Computed values

- W (110), bare, bis(cyclopentadienyl)dimethylhafnium adsorbed on a full inhibitor layer of pyridine (bound by pyridine → C5H4N* + ½ H2; 4.7 per nm²), simulation cell cross-section 1.48 nm²: transition-state theory on r2SCAN+rVV10 (remark: not checked against measurements; with estimated vibrations) Ea(molecular desorption, 250 °C) in the Arrhenius rate law 0.58 eV, log10 of the pre-exponential factor for molecular desorption in s⁻¹ at 250 °C 17.8, log10 of the molecular desorption rate constant in s⁻¹ at 150 °C 10.9, log10 of the molecular desorption rate constant in s⁻¹ at 250 °C 12.2
- Ru (0001), bare, dicarbonyl(cyclopentadienyl)cobalt adsorbed on a full inhibitor layer of aniline (bound by aniline → C6H6N* + ½ H2; 1.9 per nm²), simulation cell cross-section 1.57 nm²: transition-state theory on optB88-vdW//r2SCAN+rVV10 (remark: not checked against measurements; with estimated vibrations) Ea(molecular desorption, 250 °C) in the Arrhenius rate law 2.59 eV, log10 of the molecular desorption rate constant in s⁻¹ at 150 °C -12.2, log10 of the molecular desorption rate constant in s⁻¹ at 250 °C -6.3, log10 of the molecular desorption rate constant in s⁻¹ at 350 °C -2.3
- a-HfO₂ with an OH site density of 6.7 sites/nm², H2O adsorbed on a full inhibitor layer of butylphosphonic acid (bound by BuPO3H2 + OH* → PC4H10O3* + H2O; 3.3 per nm²), simulation cell cross-section 1.19 nm²: transition-state theory on ωB97M-V//r2SCAN+rVV10 (remark: r2SCAN+rVV10 missed its lab check on layers' densities and losses; includes a rearrangement of the surface; one patch of a glass that a learned potential made) Ea(molecular desorption, 250 °C) in the Arrhenius rate law 0.74 eV, log10 of the molecular desorption rate constant in s⁻¹ at 150 °C 8.3, log10 of the molecular desorption rate constant in s⁻¹ at 250 °C 10.0, log10 of the molecular desorption rate constant in s⁻¹ at 350 °C 11.1, log10 of the molecular desorption rate constant in s⁻¹ at 450 °C 11.9
- methylated amorphous SiO₂ with 2.8 Si-CH₃/nm² and 1.4 OH/nm² (model of SiOCH), dicarbonyl(methylcyclopentadienyl)(nitrosyl)molybdenum adsorbed, simulation cell cross-section 1.45 nm²: transition-state theory on ωB97M-V//r2SCAN+rVV10 (remark: not checked against measurements; one patch of a glass that a learned potential made; the slab may have a lower form) Ea(molecular desorption, 250 °C) in the Arrhenius rate law 0.82 eV, log10 of the molecular desorption rate constant in s⁻¹ at 150 °C 8.7, log10 of the molecular desorption rate constant in s⁻¹ at 250 °C 10.6, log10 of the molecular desorption rate constant in s⁻¹ at 350 °C 11.9, log10 of the molecular desorption rate constant in s⁻¹ at 450 °C 12.8
- Cu (111), bare, benzoic acid adsorbed, simulation cell cross-section 0.88 nm²: transition-state theory on optB88-vdW//r2SCAN+rVV10 (remark: not checked against measurements) Ea(molecular desorption, 250 °C) in the Arrhenius rate law 0.74 eV, log10 of the molecular desorption rate constant in s⁻¹ at 150 °C 8.2, log10 of the molecular desorption rate constant in s⁻¹ at 250 °C 9.9, log10 of the molecular desorption rate constant in s⁻¹ at 350 °C 11.0, log10 of the molecular desorption rate constant in s⁻¹ at 450 °C 11.8
- NH₂/NH-terminated amorphous Si₃N₄ (4.3 NH₂/nm², 4.3 NH/nm²), tricarbonyl(trimethylenemethane)ruthenium adsorbed on a full inhibitor layer of acetylacetone (enol) (bound by Hacac + NH2* → C5H7O2* + NH3; 3.4 per nm²), less one molecule per cell,, simulation cell cross-section 1.16 nm²: transition-state theory on ωB97M-V//r2SCAN+rVV10 (remark: not checked against measurements; one patch of a glass that a learned potential made; the slab has a lower form; with estimated vibrations) Ea(molecular desorption, 250 °C) in the Arrhenius rate law 0.59 eV, log10 of the molecular desorption rate constant in s⁻¹ at 150 °C 10.5, log10 of the molecular desorption rate constant in s⁻¹ at 250 °C 11.8, log10 of the molecular desorption rate constant in s⁻¹ at 350 °C 12.7
- a-Al₂O₃ with an OH site density of 7.2 sites/nm², Mo(CO)6 adsorbed on a full inhibitor layer of butylamine (bound by BuNH2 + OH* → C4H10N* + H2O; 3.6 per nm²), simulation cell cross-section 1.11 nm²: transition-state theory on HSE06-D3(BJ)//r2SCAN+rVV10 (remark: not checked against measurements; one patch of a glass that a learned potential made; the slab has a lower form; with estimated vibrations) Ea(molecular desorption, 250 °C) in the Arrhenius rate law 0.38 eV, log10 of the molecular desorption rate constant in s⁻¹ at 150 °C 11.9, log10 of the molecular desorption rate constant in s⁻¹ at 250 °C 12.7
- hydroxylated monoclinic ZrO2(-111), with 4.5 bridging OH per nm², MoO2Br2 adsorbed, 1.33 nm² cell: transition-state theory on optB88-vdW//r2SCAN+rVV10 (remark: not checked against measurements; includes a rearrangement of the surface; the adsorbed molecule has a nearly broken bond) Ea(molecular desorption, 250 °C) in the Arrhenius rate law 2.25 eV, log10 of the molecular desorption rate constant in s⁻¹ at 150 °C -8.7, log10 of the molecular desorption rate constant in s⁻¹ at 250 °C -3.6, log10 of the molecular desorption rate constant in s⁻¹ at 350 °C -0.1, log10 of the molecular desorption rate constant in s⁻¹ at 450 °C 2.4
- Si(100)-(2×1):OH,H (one pair per dimer, OH confined to one side of the dimer row), HfCl4 adsorbed, simulation cell cross-section 1.18 nm²: transition-state theory on HSE06-D3(BJ)//r2SCAN+rVV10 (remark: not checked against measurements) Ea(molecular desorption, 250 °C) in the Arrhenius rate law 1.25 eV, log10 of the molecular desorption rate constant in s⁻¹ at 150 °C 2.6, log10 of the molecular desorption rate constant in s⁻¹ at 250 °C 5.5, log10 of the molecular desorption rate constant in s⁻¹ at 350 °C 7.4, log10 of the molecular desorption rate constant in s⁻¹ at 450 °C 8.8
- Mo (110), bare, MoO2Cl2 adsorbed on a full inhibitor layer of trimethylamine (bound by NMe3 → C3H8N* + ½ H2; 3.3 per nm²), less one molecule per cell,, simulation cell cross-section 1.54 nm²: transition-state theory on rev-vdW-DF2//r2SCAN+rVV10 (remark: not checked against measurements; a better pose may have been missed; its electronic state is in doubt; with estimated vibrations) Ea(molecular desorption, 400 °C) in the Arrhenius rate law 3.96 eV, log10 of the molecular desorption rate constant in s⁻¹ at 250 °C -20.0, log10 of the molecular desorption rate constant in s⁻¹ at 400 °C -11.5, log10 of the molecular desorption rate constant in s⁻¹ at 550 °C -6.1
- clean TiN (100) facet, MoOF4 adsorbed on a full inhibitor layer of butanethiol (bound by BuSH → C4H9S* + ½ H2; 5.6 per nm²), less one molecule per cell,, simulation cell cross-section 1.78 nm²: transition-state theory on r2SCAN+rVV10 (remark: not checked against measurements; it binds more strongly between the inhibitors; the adsorbed precursor is ionized, so this holds only at about one per cell; the reference layer relaxed to a lower form; with estimated vibrations) Ea(molecular desorption, 400 °C) in the Arrhenius rate law 0.75 eV, log10 of the pre-exponential factor for molecular desorption in s⁻¹ at 400 °C 15.9, log10 of the molecular desorption rate constant in s⁻¹ at 250 °C 8.7, log10 of the molecular desorption rate constant in s⁻¹ at 400 °C 10.3, log10 of the molecular desorption rate constant in s⁻¹ at 550 °C 11.3
- a-Ta₂O₅ with an OH site density of 4.7 sites/nm², HfCl4 adsorbed on a full inhibitor layer of aniline (bound by aniline + OH* → C6H6N* + H2O; 3.9 per nm²), simulation cell cross-section 1.27 nm²: transition-state theory on rev-vdW-DF2//r2SCAN+rVV10 (remark: not checked against measurements; one patch of a glass that a learned potential made; the slab has a lower form; with estimated vibrations) Ea(molecular desorption, 250 °C) in the Arrhenius rate law 0.51 eV, log10 of the molecular desorption rate constant in s⁻¹ at 150 °C 11.4, log10 of the molecular desorption rate constant in s⁻¹ at 250 °C 12.6
- clean Si₀.₅Ge₀.₅(100)-p(2×2) with buckled dimers, methylsilane adsorbed, simulation cell cross-section 1.22 nm²: transition-state theory on optB88-vdW//r2SCAN+rVV10 (remark: not checked against measurements; one random arrangement of the alloy) Ea(molecular desorption, 250 °C) in the Arrhenius rate law 0.47 eV, log10 of the molecular desorption rate constant in s⁻¹ at 150 °C 10.0, log10 of the molecular desorption rate constant in s⁻¹ at 250 °C 11.1, log10 of the molecular desorption rate constant in s⁻¹ at 350 °C 11.8, log10 of the molecular desorption rate constant in s⁻¹ at 450 °C 12.3
- amorphous TiO2 with 4.1 OH per nm², HfCl4 adsorbed on a full inhibitor layer of bis(dimethylamino)dimethylsilane (bound by SiMe2(NMe2)2 + H* → SiC4H12N* + C2H7N; 2.0 per nm²), 1.46 nm² cell: transition-state theory on r2SCAN+rVV10 (remark: not checked against measurements; one patch of a glass that a learned potential made; with estimated vibrations) Ea(molecular desorption, 250 °C) in the Arrhenius rate law 1.28 eV, log10 of the pre-exponential factor for molecular desorption in s⁻¹ at 250 °C 17.8, log10 of the molecular desorption rate constant in s⁻¹ at 150 °C 2.6, log10 of the molecular desorption rate constant in s⁻¹ at 250 °C 5.5, log10 of the molecular desorption rate constant in s⁻¹ at 350 °C 7.5
- amorphous Si2N2O with 1.7 NH2, 3.4 OH and 3.4 NH per nm², MoCl5 adsorbed on a full inhibitor layer of (dimethylamino)trimethylsilane (bound by SiMe3(NMe2) + H* → SiC3H9* + C2H7N; 2.5 per nm²), less one molecule per cell,, 1.18 nm² cell: transition-state theory on HSE06-D3(BJ)//r2SCAN+rVV10 (remark: not checked against measurements; its electronic state is in doubt; one patch of a glass that a learned potential made; the slab has a lower form; with estimated vibrations) Ea(molecular desorption, 400 °C) in the Arrhenius rate law 0.60 eV, log10 of the molecular desorption rate constant in s⁻¹ at 250 °C 10.7, log10 of the molecular desorption rate constant in s⁻¹ at 400 °C 12.0, log10 of the molecular desorption rate constant in s⁻¹ at 550 °C 12.8